We ran r2SCAN meta-GGA on tetragonal PbSrSn2O6 in P4mm (remark: doubtful: it includes the strain energy of another functional's geometry) and found that its formation enthalpy is -2.0 eV per atom.
We ran PBEsol+U on cubic PbCrO3 in Pm-3m (remark: not the ground state) and found that its net magnetic moment μ is 0.4 μB/atom.
We ran DFT-LDA on monoclinic PbCd3Se2Te2 in Pm and found that its formation enthalpy is -0.4 eV per atom.
When orthorhombic Al3B5N8 in Pmm2 (under 6 GPa pressure) is calculated with r2SCAN meta-GGA (remark: doubtful), the effective mass of electrons is 0.66 m_0.
We ran SevenNet-l3i5 (machine-learned potential) on tetragonal Tl2Pb2CuO6 in I4/mmm and found that its formation enthalpy is -0.7 eV per atom.
When B1 PbS (initially R3m) is calculated with GW (G₀W₀@PBE), the calculated minimum direct energy gap is 0.621 eV. When it is measured, the smallest direct gap is 0.41 eV (rocksalt, 300 K, direct).
We ran r2SCAN meta-GGA on a freestanding sheet of WSe2 (uniaxial strain εyy = +3%, y in-plane and ⊥ shortest lattice vector) and found that its calculated band-gap energy is 0.0 eV.
When monoclinic ordered Lu2In2Al0.5Ga0.5N5 in Pm is calculated with DFT (PBEsol) (remark: doubtful), the orientationally averaged effective hole mass (harmonic average) is 0.703 m_0.
When NiCoPtAl3 in P4mm is calculated with DFT (PBE), the cell volume per atom is 13 Å^3/atom.
When tetragonal ordered Sn0.5Si0.5O2 in I4_1md (ε_biax = -1.2% in the (001) plane) is calculated with r2SCAN+rVV10, the orientationally averaged effective hole mass (harmonic average) is 1.352 m_0.
We ran r2SCAN meta-GGA on orthorhombic LaGeNO2 in Pmma and found that its formation enthalpy is -2.1 eV per atom.
We ran rev-vdW-DF2 on monoclinic Ba2Ni5Ge4 in C2/m (ε_biax = -0.8% in the (010) plane) and found that its density of states N(E) averaged over approximately EF ± 0.4 eV is 0.592 states/eV per atom.